{"compound": "lutetium sulfide", "space_group": "Pnma, #62", "system": "[001] axis strained uniaxially by +2%", "method": "PET-OMat-S (machine-learned potential)", "strain energy [meV atom⁻¹]": 1.796, "σ (uniaxial, tension positive) [GPa]": 1.383}